## B7O12Y (P-3)
DFT-r2SCAN results
formation energy: -2.7 eV per atom